Simulation summary

* AlClF4 (space group P21/c): HSE06 computed E_g^dir 5.02 eV